crystal & symmetry & system & theory & result & measured \\
\hline
orthorhombic Ti2Te & Pnma, #62 & - & GGA-PBEsol & density ρ 6.70 g/cm³; signed distance to the hull of all other phases (positive above) 27 meV/atom; density of states at the Fermi level 0.76 per eV per atom & - \\
moncheite (platinum ditelluride) & - & - & r2SCAN+D4 & density ρ 9.91 g/cm³; signed distance to the hull of all other phases (positive above) -81 meV/atom; density of states at the Fermi level 0.40 per eV per atom & density 9.8 g/cm³ (CdI2 type, single crystal, slightly Pt-deficient, trace S, hydrostatic weighing) \\
cubic nickel & Fm-3m, #225 & nonmagnetic calculation & r²SCAN & density ρ 9.38 g/cm³; cohesive energy (E_coh) 4.53 eV atom⁻¹; density of states at the Fermi level 3.422 per eV per atom & Ni (Fm-3m): cohesive energy 101 kcal/mol (298 K); Ni (cubic, Fm-3m): density 8.9 g/cm³ (293 K) \\
1T-tantalum ditelluride & P-3m1, #164 & - & rev-vdW-DF2 & density ρ 9.01 g/cm³; density of states at the Fermi level 0.65 per eV per atom & TaTe2 (monoclinic, C2/m): density 9.4 g/cm³ (298 K) \\
K2PdC2 & P-3m1 & - & r2SCAN+rVV10 & density ρ 2.97 g/cm³; signed distance to the hull of all other phases (positive above) -6 meV/atom; cohesive energy (E_coh) 4.38 eV atom⁻¹ & - \\
rhombohedral Al2TeSe2 & R-3m, #166 & - & r2SCAN+rVV10 & density ρ 4.83 g/cm³; cohesive energy (E_coh) 3.81 eV atom⁻¹; density of states at the Fermi level 0.151 per eV per atom & - \\
NbSe2 & P63/mmc & - & vdW-DF-cx & density ρ 6.63 g/cm³; signed distance to the hull of all other phases (positive above) -30 meV/atom; density of states at the Fermi level 0.90 per eV per atom & density 6.3 g/cm³ (2H) \\
tetragonal FeIr4 & I4/m, #87 & - & r²SCAN & density ρ 19.77 g/cm³; signed distance to the hull of all other phases (positive above) 16 meV/atom; cohesive energy (E_coh) 6.68 eV atom⁻¹; density of states at the Fermi level 0.64 per eV per atom & - \\
orthorhombic ordered Mg0.5Hg0.5Se & Pmn21, #31 & - & r²SCAN & density ρ 5.71 g/cm³; signed distance to the hull of all other phases (positive above) 16 meV/atom; cohesive energy (E_coh) 2.66 eV atom⁻¹ & - \\
orthorhombic Rb2InGe4As7 & Pmn21, #31 & - & r2SCAN+rVV10 & density ρ 4.70 g/cm³; signed distance to the hull of all other phases (positive above) 131 meV/atom; cohesive energy (E_coh) 3.16 eV atom⁻¹; density of states at the Fermi level 0.12 per eV per atom & - \\
orthorhombic ordered Mg0.6Hg0.4Se & Cmc21, #36 & - & r2SCAN+rVV10 & density ρ 5.32 g/cm³; signed distance to the hull of all other phases (positive above) 31 meV/atom; cohesive energy (E_coh) 2.99 eV atom⁻¹ & - \\
rhombohedral NaMg4P3 & R-3m, #166 & - & r²SCAN & density ρ 2.08 g/cm³; signed distance to the hull of all other phases (positive above) 35 meV/atom; cohesive energy (E_coh) 3.04 eV atom⁻¹ & - \\